{"formula": "YCo2Sb2", "sg": "I4/mmm", "xc": "HSE", "magnetic moment per atom [μB/atom]": 0.4}
{"formula": "TiTaFeIr", "sg": "F-43m", "xc": "r²SCAN+SOC", "magnetic moment per atom [μB/atom]": 0.4}
{"formula": "HfZr3Se6Te2", "sg": "P3m1", "case": "at a pressure of 1.5 GPa", "xc": "HSE06+D3(BJ)", "DOS within ~0.4 eV of EF [states/eV per atom]": 0.128}
{"formula": "silver(I) hexafluoroantimonate (AgSbF6)", "sg": "Fm-3m", "xc": "GGA-PBEsol", "bulk modulus B [GPa]": 33}
{"formula": "YIn3Ge4O14", "sg": "R-3m", "xc": "MS-PBEl", "remark": "doubtful: it includes the strain energy of another functional's geometry", "E_f [eV per atom]": -1.8}
{"formula": "Sn5S4Se6", "sg": "C2/m", "xc": "r²SCAN+D3(BJ)", "average volume per atom [Å3/atom]": 25}
{"formula": "Pb4MnSe2Te3", "sg": "I4mm", "xc": "MACE-MPA-0 (machine-learned potential)", "remark": "not the ground state", "average volume per atom [Å3/atom]": 31}
{"formula": "CrPt9Ag2", "sg": "P4/mmm", "case": "ferromagnetic (110) planes stacked antiferromagnetically", "xc": "GGA-PBEsol", "magnetic moment per atom [μB/atom]": 0.0}